DFT results

Task: estimate the HSE06 result for Sr4SbAsO [I4mm].
Answer: theoretical band gap 1.74 eV

Q: What does r2SCAN give for Y2Zn3Al [Cm]?
A: The reflectance at a wavelength of 450 nm is 44 %, the reflectance at a wavelength of 550 nm is 49 %, the reflectance at a wavelength of 633 nm is 54 % and the reflectance at a wavelength of 650 nm is 55 %.

Task: estimate the r2SCAN result for CuFeZr2 [P4/mmm].
Answer: ω_p 4.93 eV, square root of the mean-square Fermi velocity 4.39 ×10⁵ m/s, ρλ 9.86 ×10⁻¹⁶ Ω m², min. plasma freq. 4.76 eV, highest plasma frequency ω_p in any direction 5.25 eV and resistivity scaling figure of merit ρλ for the best axis 8.50 ×10⁻¹⁶ Ω m²

Q: What does r2SCAN give for Ta3ZrB4 [Pmm2]?
A: The ε″ (interband, 3 eV) is 15 and the ε″ (interband, 5 eV) is 13.